Q: What does r²SCAN give for V3Si on Ge(111)?
A: The interfacial energy is 0.968 J m-2.

Q: What does r2SCAN+rVV10 give for the hexagonal LaCu2(10-11)/cubic NiAl(110) interface?
A: The work of separation is 2.58 J m-2, the closest atomic contact across the interface is 2.37 angstrom and the work function of LaCu2 minus that of NiAl is -1.72 eV.